First-principles data

At the r²SCAN+rVV10 level, Ni3SnTe4 (R3m) shows an enthalpy of formation of -0.27 eV atom⁻¹.
According to r2SCAN, ZrTi2C (I4/mmm, No. 139) has a magnetization M of 0.00 μB/atom.
At the a test of r²SCAN+U's magnetic order (no splitting calculated) level, TiTcO4 (C2/m, No. 12) (remark: not an altermagnet) shows an average altermagnetic spin splitting (HSE06) of 0.000 eV.
At the r2SCAN level, Al6ON3 (P3m1) shows a V/N of 12.8 Å³/atom.
According to r2SCAN, Ti4FeCoRh4Sn4 (P-42m, No. 111) has an incompressibility of 159 GPa.
According to r²SCAN+rVV10, PbSnI3 (P-3m1, No. 164) has a ρ of 5.38 g cm⁻³, a signed distance to the hull of all other phases (positive above) of 65 meV per atom and a cohesive energy (E_coh) of 2.69 eV atom⁻¹.
According to r2SCAN, PaSc3OsPt3Sb4 (R3m, No. 160) has a modulus of rigidity of 55 GPa and an elastic modulus of 144 GPa.
At the HSEsol level, cubic dicalcium silicide shows a magnetization M of 0.00 μB/atom.
According to r2SCAN, Ba3YWAs5 (C2/c, No. 15) has a V/N of 31.5 Å³/atom.
At the r²SCAN+rVV10 level, Cu2Mo2Te5 (P-3, No. 147) shows a V/N of 23.9 Å³/atom.
According to r2SCAN, Cu5O4F (C2/c, No. 15) has a V/N of 11.0 Å³/atom.
According to r2SCAN, Mn3O2Se (C2/c) has a magnetization M of 0.00 μB/atom.